First-principles data

crystal; symmetry; theory; result
GaOY₃; Pm3̄m, no. 221; r²SCAN; ΔEf -1.5 eV per atom
BaYAu2Ge2; P-3m1; r²SCAN; "mean Bader atomic volume of barium 28.0 Å³; mean Bader atomic volume of yttrium 15.0 Å³; mean Bader atomic volume of gold 27.5 Å³; mean Bader atomic volume of germanium 24.0 Å³"